Calculated properties

Formula & Space group & System & Functional & Electron affinity [eV] \\
\hline
orthorhombic Cd2Hg3S3Se2 & Imm2, orthorhombic & (010) surface, thickness t = 6.3 Å & DFT (PBEsol) & 4.53 \\
orthorhombic SrO3 & Aea2, orthorhombic & (100) surface, thickness t = 11.7 Å & mBEEF & 1.28 \\
tetragonal KNaMoO2F4 & P4/nmm, tetragonal & (100) surface, thickness t = 9.0 Å & HISS & 4.67 \\
orthorhombic WSSe & Pnnm, orthorhombic & nanosheet, 1-layer slab & DFT-LDA & 3.99 \\
orthorhombic Cs2SnBrI3 & Immm, orthorhombic & (100) surface, thickness t = 14.4 Å & HSE06 hybrid DFT & 3.10 \\
rhombohedral Sr2AsI & R-3m, rhombohedral & (11-20) surface, thickness t = 13.7 Å & HISS & 2.10 \\
orthorhombic Ca2MgPAs & Cmc2_1, orthorhombic & (010) surface, thickness t = 7.9 Å & r2SCAN+rVV10 & 2.05 \\
rhombohedral CsIBr2 (cesium dibromoiodate(I)) & R-3m, rhombohedral & (10-10) surface, thickness t = 7.4 Å & r2SCAN+D4+SOC & 3.92 \\